| Compound | Space group | Functional | Enthalpy of mixing ΔH_mix from the P63mc end members InSb and AlSb [meV/atom] |
|---|---|---|---|
| Al2InSb3 | Cmc21, No. 36 | HSE | -0.054 |